MoCsBr4 (P21/c), temperature: 200 / Boltzmann equation in r²SCAN / average phonon linewidth-to-frequency ratio at 200 K from the Boltzmann transport equation with r2SCAN 3.71 % / off-diagonal share of the lattice thermal conductivity at 200 K from r2SCAN Boltzmann transport 32.08 %